Simulation summary

compound, symmetry, theory, remark, maximum zone-center phonon frequency (no LO-TO splitting) [cm⁻¹]
zinc titanium nitride (ZnTiN2), "Pna2_1, no. 33", DFT-r2SCAN, without LO-TO splitting, 771
perovskite LuGaO3, "Pnma, no. 62", DFT-HSE06, without LO-TO splitting, 682
RaSr3Ti4O12, I4mm, r2SCANh, without LO-TO splitting, 800
Ca3InN3, P63/m, DFT-r2SCAN, without LO-TO splitting, 581
Zn4TeS3, "Pmn2_1, no. 31", HSEsol, without LO-TO splitting, 327
defect chalcopyrite mercury gallium sulfide, "I-4, no. 82", DFT-r2SCAN, without LO-TO splitting, 363
hexagonal zinc metatitanate, -, PBE0, without LO-TO splitting, 721
ZnAlSbTe, "R3m, no. 160", DFT-HSE06, without LO-TO splitting, 323
ZnHfO3, "R-3, no. 148", PBE0, without LO-TO splitting, 674
LuMoO4, "P-1, no. 2", r2SCAN0, without LO-TO splitting, 880
MgCdTe2, "P-4m2, no. 115", HSEsol, without LO-TO splitting, 260
magnesium zirconium trioxide (MgZrO3), "R3c, no. 161", DFT-HSE06, without LO-TO splitting, 752
magnesium metastannate (MgSnO3), "R3c, no. 161", r2SCANh, without LO-TO splitting, 719
magnesium orthostannate (Mg2SnO4), "Cmc2_1, no. 36", r2SCAN0, without LO-TO splitting, 736
Sr3Sn2O7, Cmc21, r2SCANh, without LO-TO splitting, 777
Hf2TiO6, "P4_2/mnm, no. 136", r2SCAN0, without LO-TO splitting, 835